When H₄Rb₂Zn (Pnma) is calculated with DFT (r2SCAN), the V/N is 18 A^3/atom. When Ge₃Rh₂Y₃ (Cmcm) is calculated with DFT (r2SCAN), the V/N is 20 A^3/atom. We ran DFT (r2SCAN) on Al₁₁Ba (I4₁/amd) and found that its V/N is 19 A^3/atom. We ran DFT (r2SCAN) on Hf2GeSi (Amm2) and found that its V/N is 17 A^3/atom. We ran DFT (r2SCAN) on Al₃PRu₄ (Pmmm) and found that its V/N is 13 A^3/atom. When CaKPS₄ (P2₁/m) is calculated with r2SCAN+rVV10, the V/N is 24 A^3/atom. When AgLa₂Zn₂ (P4/mbm) is calculated with DFT (r2SCAN), the V/N is 24 A^3/atom. We ran DFT (r2SCAN) on CuGe₂Ta (P4/nmm) and found that its V/N is 15 A^3/atom.